Computed values

| Crystal | Space group | Case | Functional | Remark | Result |
|---|---|---|---|---|---|
| bare RuAl (110) substrate | - | C atom (in CO; bonded to O, and to Ru of the surface) of reacted Co(CO)3(NO) (split into C2CoNO3 (on Al and Ru) and CO (on Ru)), coverage 1.00 × 10¹⁴ cm⁻² | RPBE ΔSCF on r²SCAN+rVV10 geometries | not checked against measurements; other products may be lower | C 1s BE shift (adsorbate-free surface WF added, ref. C bound to O and Co in Co(CO)₃(NO) gas) -3.44 eV |
| adsorbate-free Si(100) with buckled Si-Si dimers in a p(2×2) arrangement | - | C atom (bonded to 3 H and C; C-C 1.51 Å) of intact adsorbed AlEt3, coverage 0.85 × 10¹⁴ cm⁻² | PBEsol ΔSCF on r²SCAN+rVV10 geometries | not checked against measurements; at best metastable, as a reacted form is lower | E_B(C 1s) − E_B(C 1s of C bonded to 3 H and C in gaseous AlEt3) -1.14 eV |
| 4H-SiC | - | O–B defect pair (O_{C}–B_{Si}), 4H polytype, charge +1, on the Si site with 4 C at 1.88 to 1.89 Å and the C site with 4 Si at 1.88 to 1.90 Å, atom: C with 1 B at 1.63 Å and 3 Si at 1.91 to 1.92 Å, 1.6 Å from the defect | PBEsol ΔSCF on r²SCAN geometries | such values missed their lab check | C 1s XPS chemical shift vs. the equivalent site in the defect-free crystal 0.49 eV; ΔE_B(C 1s) relative to the perfect-crystal C site average 0.47 eV |
| silanol-terminated SiO₂ (α-cristobalite, (101) face) with 4.9 single ≡Si–OH sites per nm² | - | C atom (in C12H15HfO; bonded to 3 C and Hf; one of 2 alike) of the adsorbed product of the step O-Hf(MeCp)2(OMe)* + H2O → O-Hf(MeCp)2(OH)* + MeOH (earlier: Hf(MeCp)2Me(OMe) binds at O-H and loses Me as CH4), coverage 0.61 × 10¹⁴ cm⁻² | HSE06 ΔSCF on r²SCAN+rVV10 geometries | not checked against measurements; the product may have lower forms | core-level C 1s binding-energy shift (relative to C bonded to 3 C and Hf in gaseous Hf(MeCp)2Me(OMe)) 0.54 eV |
| hydroxylated cubic bixbyite Y₂O₃(111) (3.1 bridging OH/nm²) | - | C atom (in C6H6N; bonded to H and 2 C; C-C 1.38 to 1.40 Å; one of 2 alike) of the adsorbed product of the step OH* + aniline → NHPh* + H2O, coverage 0.52 × 10¹⁴ cm⁻² | HSE06 ΔSCF on r²SCAN+rVV10 geometries | not checked against measurements; the product may have lower forms | core-level C 1s binding-energy shift (relative to C bonded to H and 2 C in gaseous aniline, 1.39 and 1.40 Å from its heavy neighbours) -0.85 eV |
| wurtzite AlN | P63mc | C on Al's site, charge -1, atom: C with 3 N at 1.58 to 1.59 Å and 2 Al at 2.21 to 2.23 Å, part of the defect | PBEsol ΔSCF on r²SCAN geometries | such values missed their lab check | C 1s core-level binding energy shift relative to substitutional C on the N site in charge state -1 5.22 eV |
| O-precovered Ru(0001) (0.25 ML, hcp sites, 2×2) | - | C atom (bonded to 3 H, and to 3 Ru of the surface) of intact adsorbed CH3, coverage 0.99 × 10¹⁴ cm⁻² | PBEsol ΔSCF on r²SCAN+rVV10 geometries | not checked against measurements | work-function-corrected C 1s binding energy shift vs. C with 4 bonded H neighbours in CH₄ vapour (Φ of the adsorbate-free surface added) -1.52 eV |
| clean Ir(111) surface | - | C atom (in C14H17Ru; bonded to 3 H and C; 3.3 Å above the adsorbate-free surface's top heavy atom) of reacted Ru(EtCp)2 (split into C14H17Ru (on Ir) and H (on Ir)), coverage 0.98 × 10¹⁴ cm⁻² | PBEsol ΔSCF on r²SCAN+rVV10 geometries | not checked against measurements; other products may be lower | core-level C 1s binding-energy shift (relative to C bonded to 3 H and C in gaseous Ru(EtCp)2, after adding the adsorbate-free surface's work function) -0.40 eV |
| F-terminated amorphous Al₂O₃ (7.2 F nm⁻²) | - | C atom (bonded to 2 H and C, and to Al of the surface) of intact adsorbed AlEt3, coverage 0.90 × 10¹⁴ cm⁻² | HSE06 ΔSCF on r²SCAN+rVV10 geometries | not checked against measurements; one small patch, and a learned potential made the glass; the surface is metastable, as it has a lower form; partly dissociated, with a bond stretched by over 18%; a bond of the surface opens | carbon 1s core-electron binding energy shift (ΔCEBE) from C bonded to 2 H, C and Al in an isolated Al(C₂H₅)₃ molecule 1.06 eV |
| 4H-SiC with a nitrided SiO₂ dielectric on its polar faces | - | C atom (bonded to 4 Si at 1.87 to 1.94 Å; 1.4 Å into the 4H-SiC from the interface at the Si face (0001) of 4H-SiC) in a stack | HSE06 ΔSCF | atoms' shifts narrowly missed their lab check; one small model of the interface | carbon 1s binding energy minus its average over the interior of the 4H-SiC 0.05 eV |
| hydroxylated monoclinic HfO2(-111), with 2.3 terminal OH and 2.3 bridging OH per nm² | - | C atom (bonded to H, N and C; one of 2 alike) of intact adsorbed pyridine, coverage 0.76 per nm² | r²SCAN ΔSCF on r²SCAN+rVV10 geometries | not checked against measurements | core-level C 1s binding-energy shift (relative to C bonded to H, N and C in gaseous pyridine) 0.02 eV; initial-state part of the C 1s shift (relative to C bonded to H, N and C in gaseous pyridine) 1.22 eV; final-state (screening) part of the C 1s shift (relative to C bonded to H, N and C in gaseous pyridine) -1.20 eV |
| clean C54-TiSi₂(001) slab | - | C atom (bonded to O, and to 2 Si and Ti of the surface) of intact adsorbed CO, coverage 0.64 × 10¹⁴ cm⁻² | PBEsol ΔSCF on r²SCAN+rVV10 geometries | not checked against measurements; the thin slab distorts; the surface is metastable, as it has a lower form | C 1s core-electron binding energy shift (ΔCEBE) relative to C bound to O in an isolated CO molecule once the adsorbate-free substrate's work function is added -8.33 eV |